Formula, Symmetry, Case, Method, Remark, Result
BaNb₂O₆, C2/m, -, r2SCAN, without LO-TO splitting, ω_max(Γ) 850 1/cm
hexagonal SrNiO₃, P6₃/mmc, free carriers (electrons), r2SCAN+U with spin–orbit coupling, -, (S²σ/τ)_max at T = 300 K 25 ×10¹⁰ W/(m K² s); (S²σ/τ)_max at T = 600 K 42 ×10¹⁰ W/(m K² s); (S²σ/τ)_max at T = 900 K 46 ×10¹⁰ W/(m K² s)